Formula, Case, Theory, Remark, Result
amorphous InGaZnO4 of low density (5.53 g/cm³), "In atom (neighbours O at 2.07, 2.09, 2.16, 2.17 and 2.21 Å; nearest metal Ga at 3.00 Å; 5.84 Å from the defect) at an O vacancy holding one H (charge 0; as H on metal; the missing O was bonded to 1 In, 1 Ga and 1 Zn; nearest metals Ga at 1.7 Å, Zn at 2.2 Å, In at 2.6 Å, Zn at 3.1 Å and Zn at 3.5 Å)", HSE06 on r²SCAN geometries, a learned potential made the glass; this form is never the stable one in HSE06, integrated s spin density within the atom's PAW sphere 0.006 electrons; p-orbital spin population in the atom's PAW sphere 0.003 electrons; d contribution to the atomic spin moment inside the PAW sphere 0.001 electrons
amorphous oxide of Ga and Zn in the atomic ratio 1:2, "O atom (neighbours Zn at 1.90 Å (which has 4 O), Zn at 1.96 Å (4 O), Zn at 1.96 Å (4 O); 5.65 Å from the defect) at an O vacancy holding one H (charge 0; as H on metal; the missing O was bonded to 2 Ga and 1 Zn; nearest metals Zn at 1.6 Å, Ga at 2.0 Å, Ga at 2.6 Å, Ga at 3.2 Å and Zn at 3.2 Å)", LAK on r²SCAN geometries, a learned potential made the glass; it may ionize in a larger cell; this form is never the stable one in HSE06, integrated s spin density within the atom's PAW sphere 0.006 electrons; p-orbital spin population in the atom's PAW sphere 0.054 electrons
amorphous oxide of In and Zn in the atomic ratio 1:2, "O atom (neighbours Zn at 2.05 Å (which has 5 O), In at 2.18 Å (5 O), In at 2.25 Å (6 O), In at 2.31 Å (5 O); 3.13 Å from the defect) at an O vacancy with one H 2.0 Å away (charge 0; as H on metal; the missing O was bonded to 2 In and 2 Zn; the metals nearest to the vacant site are Zn at 1.9 Å, In at 2.0 Å, In at 2.2 Å, Zn at 3.0 Å and Zn at 3.3 Å)", HSE06 on r²SCAN geometries, a learned potential made the glass; it may ionize in a larger cell; this form is never the stable one in HSE06, integrated s spin density within the atom's PAW sphere 0.005 electrons; p-orbital spin population in the atom's PAW sphere 0.040 electrons
amorphous oxide with a metal composition of In:Ga:Zn = 2:1:1, "In atom (neighbours O at 2.09, 2.12 and 2.17 Å; H at 1.91 Å; nearest metal Ga at 3.17 Å; 1.71 Å from the defect) with the most spin in its sphere at an O vacancy holding one H (charge 0; as H on metal; the missing O was bonded to 2 In and 1 Ga; nearest metals In at 1.7 Å, Ga at 2.0 Å, In at 2.2 Å, Zn at 3.8 Å and In at 3.9 Å)", HSE06 on r²SCAN geometries, a learned potential made the glass; it may ionize in a larger cell; this form is never the stable one in HSE06, integrated s spin density within the atom's PAW sphere 0.083 electrons; p-orbital spin population in the atom's PAW sphere 0.050 electrons; d contribution to the atomic spin moment inside the PAW sphere 0.012 electrons
amorphous In-Ga-Zn oxide (In:Ga:Zn = 1:2:1), "In atom (neighbours O at 2.11, 2.12, 2.17, 2.24 and 2.44 Å; nearest metal Ga at 3.10 Å; 2.47 Å from the defect) at an O vacancy with one H 3.4 Å away (charge 0; as H on metal; the missing O was bonded to 1 In, 2 Ga and 1 Zn; the metals nearest to the vacant site are In at 1.8 Å, Zn at 2.0 Å, Ga at 2.5 Å, Ga at 3.2 Å and Ga at 3.3 Å)", HSE06 on r²SCAN geometries, a learned potential made the glass; this form is never the stable one in HSE06, integrated s spin density within the atom's PAW sphere 0.001 electrons; p-orbital spin population in the atom's PAW sphere 0.001 electrons; d contribution to the atomic spin moment inside the PAW sphere 0.000 electrons
amorphous oxide of Ga and Zn in the atomic ratio 1:1, "H atom (neighbours Ga at 1.55 Å (which has 3 O); nearest O at 2.54 and 2.73 Å) at an O vacancy holding one H (charge 0; as H on metal; the missing O was bonded to 2 Ga and 1 Zn; nearest metals Ga at 1.8 Å, Ga at 1.8 Å, Ga at 3.5 Å, Zn at 3.6 Å and Zn at 3.6 Å)", DFT-r2SCAN, a learned potential made the glass; this form is never the stable one in HSE06, integrated s spin density within the atom's PAW sphere 0.034 electrons
amorphous oxide of Ga and Zn in the atomic ratio 5:1, "Ga atom (neighbours O at 1.83, 1.84, 1.86 and 1.87 Å; nearest metal Ga at 3.06 Å; 2.59 Å from the defect) at interstitial H (charge 0; as unbonded H; nearest metals Zn at 2.4 Å, Ga at 2.6 Å, Ga at 2.7 Å, Ga at 2.7 Å and Ga at 2.8 Å)", LAK on r²SCAN geometries, a learned potential made the glass; this form is never the stable one in HSE06, integrated s spin density within the atom's PAW sphere -0.003 electrons; p-orbital spin population in the atom's PAW sphere -0.003 electrons; d contribution to the atomic spin moment inside the PAW sphere 0.001 electrons
amorphous oxide with a metal composition of In:Ga:Zn = 1:1:2, "O atom (neighbours Ga at 1.81 Å (which has 4 O), Zn at 1.95 Å (4 O), In at 2.06 Å (4 O); 2.77 Å from the defect) at an O vacancy with one H 3.1 Å away (charge 0; as H on metal; the missing O was bonded to 2 Ga and 1 Zn; the metals nearest to the vacant site are In at 1.9 Å, Zn at 2.2 Å, Ga at 2.7 Å, In at 3.0 Å and Ga at 3.1 Å)", HSE06 on r²SCAN geometries, a learned potential made the glass; it may ionize in a larger cell; this form is never the stable one in HSE06, integrated s spin density within the atom's PAW sphere 0.008 electrons; p-orbital spin population in the atom's PAW sphere 0.070 electrons
amorphous oxide with a metal composition of In:Ga:Zn = 1:3:6, "O atom (neighbours Ga at 1.86 Å (which has 3 O), Zn at 1.93 Å (5 O), Zn at 1.99 Å (4 O); 3.92 Å from the defect) at an O vacancy holding one H (charge 0; as H on metal; the missing O was bonded to 2 Ga and 2 Zn; nearest metals Ga at 1.8 Å, Ga at 2.1 Å, Zn at 2.5 Å, Zn at 2.9 Å and Zn at 2.9 Å)", HSE06 on r²SCAN geometries, a learned potential made the glass; this form is never the stable one in HSE06, integrated s spin density within the atom's PAW sphere 0.008 electrons; p-orbital spin population in the atom's PAW sphere 0.072 electrons
amorphous oxide with a metal composition of In:Ga:Zn = 3:2:1, "H atom (neighbours Zn at 1.74 Å (which has 4 O), Zn at 1.80 Å (4 O); nearest O at 2.55 and 2.60 Å) at an O vacancy with one H 2.8 Å away (charge 0; as H on metal; the missing O was bonded to 1 In, 1 Ga and 2 Zn; the metals nearest to the vacant site are Ga at 2.0 Å, In at 2.0 Å, Zn at 2.2 Å, Zn at 2.5 Å and In at 3.6 Å)", DFT-r2SCAN, a learned potential made the glass; it may ionize in a larger cell; this form is never the stable one in HSE06, integrated s spin density within the atom's PAW sphere 0.028 electrons
amorphous Ga-Zn oxide (Ga:Zn = 1:5), "Zn atom (neighbours O at 1.90 and 1.92 Å; H at 1.65 Å; nearest metal Ga at 2.57 Å; 1.56 Å from the defect) at an O vacancy holding one H (charge 0; as H on metal; the missing O was bonded to 1 Ga and 2 Zn; nearest metals Zn at 1.6 Å, Ga at 1.9 Å, Zn at 1.9 Å, Zn at 3.1 Å and Zn at 3.5 Å)", DFT-r2SCAN, a learned potential made the glass; it may ionize in a larger cell; this form is never the stable one in HSE06, integrated s spin density within the atom's PAW sphere 0.003 electrons; p-orbital spin population in the atom's PAW sphere 0.042 electrons; d contribution to the atomic spin moment inside the PAW sphere 0.028 electrons
amorphous oxide of Ga and Zn in the atomic ratio 2:1, "O atom (neighbours Ga at 1.81 Å (which has 4 O), Zn at 1.94 Å (4 O), Zn at 1.96 Å (3 O); 2.27 Å from the defect) at an O vacancy (charge +1; the missing O was bonded to 2 Ga and 2 Zn; nearest metals Zn at 1.8 Å, Zn at 1.8 Å, Ga at 2.1 Å, Ga at 2.4 Å and Ga at 3.5 Å)", HSE06 on r²SCAN geometries, a learned potential made the glass; this form is never the stable one in HSE06, integrated s spin density within the atom's PAW sphere 0.009 electrons; p-orbital spin population in the atom's PAW sphere 0.043 electrons